First-principles data

Calculations on a phosphorus atom occupying a nitrogen lattice site (P_N) (site 4 of 5) in RbCN5O2 (P1) (1 in 20) with DFT-HSE06 (remark: doubtful) yield an energy of substitution of -4.69 eV.
Calculations on a calcium atom occupying a barium lattice site (Ca_Ba) in Ti3SrBa2O9 (Cm) (1 in 4) with DFT-PBEsol (remark: doubtful) yield an energy of substitution of 0.25 eV.
Calculations on a tantalum atom occupying a scandium lattice site (Ta_Sc) (site 2 of 2) in ScY3O6 (R-3) (1 in 4) with DFT-PBEsol yield an energy of substitution of 4.91 eV.
With SevenNet-0 (machine-learned potential), we obtain for a platinum atom occupying a titanium lattice site (Pt_Ti) in 1T-TiS2 (1 in 9) (remark: doubtful: it includes the strain energy of another functional's geometry) an energy of substitution of 3.09 eV.
Calculations on an indium atom occupying a silver lattice site (In_Ag) (site 2 of 3) in Ag5Pd3 (Cmmm) (1 in 20) with PET-OMAD-S (machine-learned potential) yield an energy of substitution of -1.41 eV.
With DFT-PBEsol, we obtain for a titanium atom occupying a hafnium lattice site (Ti_Hf) (site 2 of 3) in TaHf3N4 (Pmm2) (1 in 12) an energy of substitution of 0.13 eV.
With PET-OMat-S (machine-learned potential), we obtain for S substituting for Se (next to 1 Hf and 2 Sn) in Hf2ZrSn2Se10 (P-1) (1 in 20) (remark: doubtful: it includes the strain energy of another functional's geometry) an energy of substitution of -0.11 eV.
Calculations on a scandium atom occupying a zirconium lattice site (Sc_Zr) in ZnZrY (Cmcm) (1 in 12) with DFT-HSE06 yield an energy of substitution of -0.21 eV.
Calculations on a magnesium atom occupying a gallium lattice site (Mg_Ga) (site 3 of 4) in Ga4InP4As (Imm2) (1 in 12) with r²SCAN+SOC (remark: doubtful: it includes the strain energy of another functional's geometry) yield an energy of substitution of 0.59 eV.
With DFT-HSE06, we obtain for an arsenic atom occupying a silicon lattice site (As_Si) (site 2 of 3) in WGeSi (Fmm2) (1 in 12) an energy of substitution of 1.01 eV.
With MACE-MPA-0 (machine-learned potential), we obtain for an arsenic atom occupying an antimony lattice site (As_Sb) in Sc3Sb2Te (C2/m) (1 in 10) an energy of substitution of -0.80 eV.
Calculations on a bromine atom occupying a tellurium lattice site (Br_Te) (site 1 of 2) in Bi3Y8SbTe4 (R-3m) (1 in 8) with DFT (LDA) (remark: doubtful: it includes the strain energy of another functional's geometry) yield an energy of substitution of 0.40 eV.